First-principles data

Compound	Symmetry	System	Method	Result
tetragonal Mg2ZrRh4In	No. 123	-	r2SCAN	formation energy -0.76 eV per atom
Ti2SiC	P4/mmm	+1% uniaxial strain along [100]	LDA	atomic volume 12.6 A^3/atom